Computed values

Calculations on monoclinic Na4FeSbO6 (C2, monoclinic) with HSE06 yield a largest absolute integrated magnetization in any Fe atomic sphere of 4.07 Bohr magnetons and a largest absolute integrated magnetization in any O atomic sphere of 0.10 Bohr magnetons.
With HSE06, we obtain for monoclinic Ca4FeO5 (C2/m, monoclinic) a largest absolute integrated magnetization in any Fe atomic sphere of 3.48 Bohr magnetons.
Calculations on tetragonal CuFeCrO4 (P4122, tetragonal) with HSE06 yield a largest absolute integrated magnetization in any Fe atomic sphere of 4.04 Bohr magnetons, a largest absolute integrated magnetization in any Cr atomic sphere of 2.45 Bohr magnetons, a largest absolute integrated magnetization in any Cu atomic sphere of 0.73 Bohr magnetons and a largest absolute integrated magnetization in any O atomic sphere of 0.18 Bohr magnetons.
Calculations on monoclinic Sr2Ca2CuCo3O12 (Pm, monoclinic) with HSE06 yield a largest absolute integrated magnetization in any Co atomic sphere of 2.55 Bohr magnetons, a largest absolute integrated magnetization in any Cu atomic sphere of 0.92 Bohr magnetons and a largest absolute integrated magnetization in any O atomic sphere of 0.15 Bohr magnetons.
Calculations on Na3Cu(CO3)(PO4) (P21/m) with HSE06 yield a largest absolute integrated magnetization in any Cu atomic sphere of 0.77 Bohr magnetons.
Calculations on monoclinic BaIrCl6 (C2/c, monoclinic) with HSE06 yield a largest absolute integrated magnetization in any Ir atomic sphere of 0.56 Bohr magnetons.
Calculations on trigonal Mn3BrCl7 (P3m1, trigonal) with HSE06 yield a largest absolute integrated magnetization in any Mn atomic sphere of 4.08 Bohr magnetons, a largest absolute integrated magnetization in any Cl atomic sphere of 0.12 Bohr magnetons and a largest absolute integrated magnetization in any Br atomic sphere of 0.11 Bohr magnetons.
Calculations on monoclinic CuZnV2O7 (C2, monoclinic) with HSE06 yield a largest absolute integrated magnetization in any Cu atomic sphere of 0.76 Bohr magnetons.